Task: estimate the PBE result for the (110) surface plane of Ti3Pd5 (P4/mmm, tetragonal) (11.7 Å thin film).
Answer: surface energy per unit area 1.49 J/m2

Q: What does SCAN give for the (0001) surface plane of trigonal Te (9.9 Å thin film) (remark: doubtful: it includes the strain energy of another functional's geometry)?
A: The surface energy per unit area is 0.46 J/m2.

Q: What does PBE give for the (001) surface plane of Au (6.2 Å thin film)?
A: The surface energy per unit area is 0.91 J/m2.
In experiments on Au (fcc, Fm-3m), the mean surface energy is 1.4 J/m² (solid surface tension).

Task: estimate the PBEsol result for the (100) surface plane of In2BAlN4 (I-4, tetragonal) (11.4 Å thin film).
Answer: surface energy per unit area 2.40 J/m2

Q: What does optB86b-vdW give for the (11-20) surface plane of WAlN2 (P3m1, trigonal) (9.0 Å thin film) (remark: doubtful: it includes the strain energy of another functional's geometry)?
A: The surface energy per unit area is 1.60 J/m2.

Q: What does PBEsol give for the (100) surface plane of LiMnAs (P4/nmm, tetragonal) (5.7 Å thin film) (remark: not the ground state)?
A: The surface energy per unit area is 0.83 J/m2.

Q: What does PBE give for the (010) surface plane of B33 ZrNi (15.0 Å thin film)?
A: The surface energy per unit area is 1.57 J/m2.

Q: What does PET-MAD-S 1.6 (machine-learned potential) give for the (001) surface plane of B1 InAs (16.9 Å thin film)?
A: The surface energy per unit area is 0.39 J/m2.
As measured, InAs (F-43m) has a surface energy of 0.43 J/m² (single crystal, (110) face, indentation).